With hybrid DFT (HSE06), we obtain for SmAgZnP2 (P2/m) (remark: 4f levels left out) a calculated energy band gap of 0.45 eV.

With DFT (r2SCAN), we obtain for GdCu₃Al₂ (No. 65) a shear modulus G of 65 GPa and a Young's modulus E of 162 GPa.

Calculations on the CoNiAs₂ (10-10) surface (No. 164) with DFT (r2SCAN) yield a H₂O adsorption energy using the regularized-restored SCAN (r²SCAN) functional of -0.38 eV, a NH₃ adsorption energy using the regularized-restored SCAN (r²SCAN) functional of -0.70 eV and a r2SCAN adsorption energy difference (H₂O minus NH₃) of 0.324 eV.

Calculations on CsAgPSe3 (P21/c) with r²SCAN+rVV10 yield a shear modulus G of 8 GPa and a Young's modulus E of 21 GPa.

Calculations on Mo32C15 (P2) (no spin) with DFT (r2SCAN) yield a mean atomic volume of 12.6 Å^3/atom.

With DFT (r2SCAN), we obtain for the rocksalt-derived Mg₂NbN₃ (10-1) surface (No. 12) a specific surface energy of 1.16 J/m2.

Calculations on BiOS (No. 139) with r²SCAN+D4 yield a calculated energy band gap of 0.64 eV.

With a hydrogen-like model (on r²SCAN's band mass), we obtain for F in an interstitial position in Cd₂OTe (No. 122) (remark: a hydrogen-like estimate) a donor level below the CBM (HSE06) of 0.01 eV and a deepest defect transition level measured from the nearer of the VBM and CBM (HSE06) of 0.01 eV.

With DFT (r2SCAN), we obtain for CrHf₁₅O₃₂ (No. 1) a compression modulus of 181 GPa.

With DFT (r2SCAN), we obtain for Fe8Co2Si (R-3m) a formation energy of -0.16 eV per atom.

With a fit to the RPA's screening (on r²SCAN's bands), we obtain for CdGaAl₃Sb₄Se (No. 160) an inverse screening radius of 1.13 Å⁻¹.

With B3LYP, we obtain for Ag₁₆InAl₈B₇S₃₂ (No. 82) a mean atomic volume of 20.1 Å^3/atom.

With DFT (r2SCAN), we obtain for the LaNi₂ZnAl₄ (103) surface (No. 71) (NSP calculation) an electron work function of 3.95 eV.

Calculations on BiSbTe₃ (No. 160) with HSE06+D3 yield a total magnetic moment per atom of 0.00 Bohr magnetons per atom.

Calculations on Rb₂PtAs₂ (No. 63) with hybrid DFT (HSE06) yield a calculated direct band gap of 1.20 eV.

Calculations on Sr4Cu2O7 (P21/c) with hybrid DFT (HSE06) yield a calculated direct band gap of 2.31 eV and a calculated band gap with SOC of 2.18 eV.